Computed values

crystal; symmetry; system; functional; remark; largest shift of a host atom [Å]
BaTe; Pm-3m, #221; neutral native Te interstitial, 32-atom cell; r2SCAN; -; 0.800
Sc14HfTi; Amm2; neutral Ti interstitial, 32-atom cell; r2SCAN; -; 0.577
LaTiO3; R-3c, #167; neutral vacant O site, 30-atom cell; PBEsol; -; 0.222
La3Ru2Zn9; C2/m, #12; neutral O interstitial defect, 28-atom cell; r2SCAN; -; 0.477
Mg12RhIn3; P4/mmm, #123; neutral H interstitial defect, 32-atom cell; r2SCAN; -; 0.081
Cd6SSe4Te; Cm; neutral H interstitial, 36-atom cell; r2SCAN; -; 1.328
Th7Te12; P-6, #174; neutral native Te interstitial, 38-atom cell; r2SCAN; doubtful: the result may have an error that comes from the set-up or the analysis; 2.218
SnSi5Ge6; P2, #3; neutral native Si interstitial, 24-atom cell; r2SCAN; -; 0.284
Y3Sc3In2N8; Pm, #6; neutral native Sc interstitial, 32-atom cell; r2SCAN; -; 0.750
Ba3As2P; P-62m, #189; neutral O interstitial defect, 36-atom cell; r2SCAN; -; 0.231
Ta3CrSe8; P-6m2, #187; neutral native Se interstitial, 36-atom cell; rVV10; not the ground state; 1.573
Ca3AsP2; P-62m; neutral As interstitial, 36-atom cell; r2SCAN; -; 2.139
HfRe3S4Te4; R3m, #160; neutral native Hf interstitial, 24-atom cell; r2SCAN; -; 0.116
La5Pd2Ga; Fmmm, #69; neutral native Pd interstitial, 32-atom cell; r2SCAN; -; 1.014
Ag4Cu3; I4mm; neutral O interstitial, 35-atom cell; r2SCAN; -; 0.448
CaMgIn; I4/mmm; neutral H interstitial, 30-atom cell; r2SCAN; -; 0.092
Heusler ZrAu2In; -; neutral H interstitial defect, 32-atom cell; r2SCAN; -; 0.197
InGa6AlN8; F-43m; neutral Cu interstitial, 32-atom cell; r2SCAN; -; 0.133
LiLuTe2; P-3m1, #164; neutral H interstitial defect, 36-atom cell; r2SCAN; -; 0.388
Na2Te3Mo3O16; C2; neutral O vacancy (site 8 of 8), 24-atom cell; HSE06; -; 0.690
Pt5TlP; P4/mmm, #123; neutral antisite Tl on the Pt sublattice (11-fold site), 28-atom cell; r2SCAN; -; 0.195
AgAl2Te4; P-42m, #111; neutral N interstitial defect, 28-atom cell; r2SCAN; -; 1.037
In2Ga2P3As; Fmm2, #42; neutral O interstitial defect, 32-atom cell; r2SCAN; -; 0.433
Ga2Al2P3As; Pm, #6; neutral native Ga interstitial, 32-atom cell; r2SCAN; -; 0.238